First-principles data

Task: estimate the r²SCAN result for Hf5C4N (space group Immm, no. 71).
Answer: Vzz at the N nucleus 0.70 ×10²¹ V/m², asymmetry parameter of the electric field gradient at N 0.86, magnitude of the N quadrupole coupling constant 0.345 MHz and position of the highest-frequency peak in the nitrogen NQR spectrum 0.333 MHz

Q: What does r²SCAN+rVV10 give for TlAsO2 (space group Cc, no. 9)?
A: The Vzz at the Tl nucleus is 9.66 ×10²¹ V/m², the asymmetry parameter of the electric field gradient at Tl is 0.15, the Vzz at the As nucleus is -29.9 ×10²¹ V/m², the asymmetry parameter of the electric field gradient at As is 0.37, the magnitude of the As quadrupole coupling constant is 225 MHz and the position of the highest-frequency peak in the arsenic NQR spectrum is 115 MHz.

Task: estimate the r²SCAN+rVV10 result for C10H12F6FeN4O6S2 (space group P-1, no. 2).
Answer: Vzz at the Fe nucleus 20.1 ×10²¹ V/m², asymmetry parameter of the electric field gradient at Fe 0.05, Vzz at the S nucleus -2.68 ×10²¹ V/m², asymmetry parameter of the electric field gradient at S 0.54, magnitude of the S quadrupole coupling constant 4.50 MHz and position of the highest-frequency peak in the sulfur NQR spectrum 2.36 MHz

Task: estimate the r²SCAN result for Pd4Hf2ScGe4 (space group Immm, no. 71).
Answer: Vzz at the Sc nucleus -1.73 ×10²¹ V/m², asymmetry parameter of the electric field gradient at Sc 0.40, magnitude of the Sc quadrupole coupling constant 9.20 MHz, position of the highest-frequency peak in the scandium NQR spectrum 1.94 MHz, Vzz at the Hf nucleus -9.40 ×10²¹ V/m² and asymmetry parameter of the electric field gradient at Hf 0.85

Task: estimate the r²SCAN result for AlMn4Nb3 (space group P4/mmm, no. 123).
Answer: Vzz at the Al nucleus -0.67 ×10²¹ V/m², asymmetry parameter of the electric field gradient at Al 0.00, magnitude of the Al quadrupole coupling constant 2.36 MHz and position of the highest-frequency peak in the aluminum NQR spectrum 0.708 MHz

Q: What does r²SCAN give for WGdN3 (space group P2_1/m, no. 11)?
A: The Vzz at the Gd nucleus is -14.7 ×10²¹ V/m², the asymmetry parameter of the electric field gradient at Gd is 0.67, the magnitude of the Gd quadrupole coupling constant is 451 MHz, the position of the highest-frequency peak in the gadolinium NQR spectrum is 242 MHz, the Vzz at the W nucleus is -14.6 ×10²¹ V/m² and the asymmetry parameter of the electric field gradient at W is 0.54.

Q: What does r²SCAN give for EuGdMg2 (space group P4/mmm)?
A: The Vzz at the Eu nucleus is -5.45 ×10²¹ V/m², the asymmetry parameter of the electric field gradient at Eu is 0.07, the magnitude of the Eu quadrupole coupling constant is 119 MHz, the position of the highest-frequency peak in the europium NQR spectrum is 35.7 MHz, the Vzz at the Gd nucleus is 5.73 ×10²¹ V/m² and the asymmetry parameter of the electric field gradient at Gd is 0.15.

Task: estimate the r²SCAN result for AuAg4La (space group F-43m, no. 216).
Answer: Vzz at the La nucleus 0.00 ×10²¹ V/m², Vzz at the Ag nucleus -8.62 ×10²¹ V/m², asymmetry parameter of the electric field gradient at Ag 0.00 and Vzz at the Au nucleus 0.00 ×10²¹ V/m²